Computed values

Q: What does r²SCAN give for As substituting for Si at the Σ5 (310)[001] symmetric tilt grain boundary in diamond-cubic Si (substituting on the most open Si site, charge +1, one solute atom per 0.94 nm²) (remark: not checked against measurements; no finite-size charge correction)?
A: The segregation energy relative to a substitutional site in bulk Si (negative = favorable segregation) is 0.06 eV.